DFT results

Crystal	Case	Functional	Remark	Result
a-GaZnO (Ga:Zn = 2:1)	Ga atom (bonded to 4 O; 3.08 Å from the defect) at an O vacancy holding two H (charge 0; as two H on metals; the missing O was bonded to 2 Ga and 2 Zn; nearest metals Zn at 1.7 Å, Ga at 2.0 Å, Ga at 2.2 Å, Zn at 2.4 Å and Zn at 3.5 Å)	HSE06 on r2SCAN geometries	such values missed their lab check; a learned potential made the glass	quadrupole coupling C_Q of ⁷¹Ga -9.8 MHz
amorphous indium gallium zinc oxide with an atomic ratio of In:Ga:Zn = 1:4:1	Ga atom (bonded to 5 O at 1.84 to 2.08 Å), quenched, defect-free, sample ID 8	HSE06 on r2SCAN geometries	such values missed their lab check; a learned potential made the glass	quadrupole coupling C_Q of ⁷¹Ga -18.1 MHz
amorphous In-Ga oxide (In:Ga = 1:2)	Ga atom (neighbours O at 1.89, 1.92, 1.97 and 2.13 Å; H at 1.68 Å; nearest metal Ga at 3.02 Å; 1.68 Å from the defect) at an O vacancy with one H 3.6 Å away (charge -1; as H on metal; the missing O was bonded to 1 In and 2 Ga; the metals nearest to the vacant site are In at 1.5 Å, Ga at 1.7 Å, In at 2.5 Å, Ga at 3.0 Å and Ga at 3.3 Å)	LAK on r2SCAN geometries	such values missed their lab check; a learned potential made the glass; metals trap two of the electrons, and in HSE06 such forms are almost never as stable as charge +1	quadrupole coupling C_Q of ⁷¹Ga -18.3 MHz; field-gradient asymmetry η 0.76
a-GaZnO (Ga:Zn = 5:1)	Ga atom (bonded to 4 O at 1.80 to 1.90 Å), quenched, defect-free, sample ID 4	r2SCAN	such values missed their lab check; a learned potential made the glass	quadrupole coupling C_Q of ⁷¹Ga -30.7 MHz; field-gradient asymmetry η 0.86
a-GaZnO (Ga:Zn = 1:1)	Ga atom (bonded to 4 O; 3.20 Å from the defect) at interstitial H (charge +1; as a hydroxyl; nearest metals Ga at 2.4 Å, Zn at 2.6 Å, Zn at 2.9 Å, Ga at 3.2 Å and Zn at 3.2 Å)	r2SCAN	such values missed their lab check; a learned potential made the glass; includes a lasting rearrangement of the glass	quadrupole coupling C_Q of ⁷¹Ga 17.2 MHz; field-gradient asymmetry η 0.54
a-InGaO (In:Ga = 1:5)	Ga atom (bonded to 4 O at 1.81 to 1.89 Å) (the higher in coupling of 2 such), quenched, defect-free, sample ID 3	HSE06 on r2SCAN geometries	such values missed their lab check; a learned potential made the glass	quadrupole coupling C_Q of ⁷¹Ga -18.1 MHz
amorphous indium gallium zinc oxide with an atomic ratio of In:Ga:Zn = 2:3:1	Ga atom (bonded to 4 O at 1.82 to 1.89 Å) (the lower in coupling of 2 such), quenched, defect-free, sample ID 7	HSE06 on r2SCAN geometries	such values missed their lab check; a learned potential made the glass	quadrupole coupling C_Q of ⁷¹Ga 15.8 MHz
am-Ga2O3	Ga atom (bonded to 5 O; 3.50 Å from the defect) at an O vacancy with one H 3.0 Å away (charge -1; as H on metal; the missing O was bonded to 3 Ga; the metals nearest to the vacant site are Ga at 1.0 Å, Ga at 1.8 Å, Ga at 2.5 Å, Ga at 3.0 Å and Ga at 3.2 Å)	LAK on r2SCAN geometries	such values missed their lab check; a learned potential made the glass; metals trap two of the electrons; includes a lasting rearrangement of the glass	quadrupole coupling C_Q of ⁷¹Ga -21.4 MHz
amorphous Ga-Zn oxide (Ga:Zn = 1:2)	Ga atom (bonded to 4 O at 1.84 to 1.92 Å), defect-free, quenched sample 3	r2SCAN	such values missed their lab check; a learned potential made the glass	quadrupole coupling C_Q of ⁷¹Ga 13.0 MHz; field-gradient asymmetry η 0.72
amorphous indium gallium zinc oxide with an atomic ratio of In:Ga:Zn = 1:3:2	Ga atom (bonded to 5 O at 1.87 to 2.02 Å), quenched, defect-free, sample ID 8	r2SCAN	such values missed their lab check; a learned potential made the glass	quadrupole coupling C_Q of ⁷¹Ga 9.8 MHz; field-gradient asymmetry η 0.73